Calculated properties

At the PBEsol+DMFT level, the (101) surface of Mn2Co4Ga2C (space group I4/mmm) (4.2 Å film) shows a theoretical band gap of 0.00 eV.
According to DFT-r2SCAN, Pb substituting for Ta (next to 4 Mo and 4 W) in Ta4W3Mo (space group Pmmm) (1 in 16) has a lattice constant a of 3.227 Å, a lattice constant b of 4.581 Å, a lattice constant c of 9.151 Å, a mean distance from the doped site to its 8 nearest neighbours of 2.855 Å and a change in volume per atom of 0.910 %.
At the DFT-r2SCAN level, a (101) slab of Sc2HfP2 (space group P4/mbm, #127) (12.7 Å film) shows a mean distance to the nearest neighbour of 2.606 Å, a distance between the film's outermost nuclei of 12.26 Å and a shortest distance between two atoms of 2.497 Å.
At the DFT-r2SCAN level, the (001) surface of Hf2Pd2Au (space group Cmcm) (9.7 Å film) shows a surface energy of 1.64 J/m².
According to DFT-r2SCAN, Mg_Ag in BaAgBi (space group P4/nmm, #129) (1 in 8) has a lattice constant a of 5.096 Å, a lattice constant c of 7.734 Å, a mean distance from the doped site to its 4 nearest neighbours of 3.041 Å and a change in volume per atom of 0.765 %.
According to HSE12s, the (11-20) surface of LaNiO6I (space group P312) (5.2 Å film) has an electron affinity of 4.34 eV.
At the rev-vdW-DF2 level, TaGaOBr3Cl (space group P1) shows a volume of 25.4 Å³ per atom.
At the BEEF-vdW level, a (001) slab of PbO2 (space group Pnma, #62) (11.3 Å film) shows an electron affinity of 7.65 eV.
At the SCAN level, beta-OsP4 shows a theoretical band gap of 1.57 eV. In experiments on it, the band gap is 0.6 eV (h, triclinic, powder, 450 to 500 K, thermal gap, twice the resistivity activation energy, resistivity vs temperature).
According to DFT-PBEsol, V_Co⁰ in HfTiIr2Co2Zn2 (space group P-4m2, #115) (32-atom cell, from the pure elements) has a defect formation energy of 1.28 eV.
According to DFT-r2SCAN, V_Fe⁰ in Ba3NbFe2O9 (space group P-3m1, #164) (30-atom cell) has a net spin moment of the cell of 10 μB and a largest spin moment on one atom of 3.038 μB.
At the HISS level, rhombohedral perovskite PrAlO3 shows a largest spin moment on one atom of 1.920 μB.
At the DFT-r2SCAN level, SrPt3P (space group C2/m) shows a lattice constant a of 8.256 Å, a lattice constant b of 8.252 Å and a lattice constant c of 5.413 Å.
At the HSEsol level, the (010) surface of RhAsP (space group P21/c) (11.8 Å film) shows a theoretical smallest direct gap of 0.481 eV.
According to DFT-r2SCAN, W_Cr in CrFeAs (space group P-62m, #189) (1 in 9) (remark: not the ground state; doubtful: it includes the strain energy of another functional's geometry) has a substitution energy of 0.26 eV.
According to DFT-HSE06, a (101) slab of Mg2Y3Sc (space group P4/mmm, #123) (10.4 Å film) has a work function of 3.34 eV.